First-principles data

Formula, Space group, System, Functional, Remark, Result, experiment
orthorhombic ordered Ta0.5Nb1.5Sn, Amm2, -, DFT (r2SCAN), without LO-TO splitting, ω_max(Γ) 217 cm^-1, -
Heusler Co2MnGa, Fm-3m, +1.5% uniaxial strain along [111], LAK, -, N(E) within ~0.2 eV of E_F 0.918 states/eV per atom; mean Fermi speed 2.817 10⁵ m/s; spin polarization ratio near the Fermi energy -50.70 %; maximum spin magnetic moment on a single atom 3.175 μ_B, "unstrained Co2MnGa (L21, Fm-3m): ordered moment = 3 μB (for Mn)"